CsRb2Ag3As2 (R-3m) by r2SCAN+rVV10 -> calculated Kane parameter E$_{p}$ for the transition across the lowest direct bandgap 3.17 eV, calculated optical absorption edge minus bandgap 0.04 eV
K$_{3}$Sb$_{4}$O$_{13}$B (P-1) by r²SCAN -> calculated Kane parameter E$_{p}$ for the transition across the lowest direct bandgap 0.03 eV
Hg$_{6}$PF$_{9}$Te$_{4}$ (R-3) by r²SCAN -> calculated Kane parameter E$_{p}$ for the transition across the lowest direct bandgap 0.02 eV
CdLuCsSe$_{3}$ (Cmcm) by r²SCAN -> calculated Kane parameter E$_{p}$ for the transition across the lowest direct bandgap 2.45 eV
V$_{2}$Pd$_{3}$S$_{8}$ (Pbam) by r²SCAN -> calculated Kane parameter E$_{p}$ for the transition across the lowest direct bandgap 0.21 eV
osmium oxide tetrafluoride (P2$_{1}$2$_{1}$2$_{1}$) by r2SCAN+rVV10 -> calculated Kane parameter E$_{p}$ for the transition across the lowest direct bandgap 0.00 eV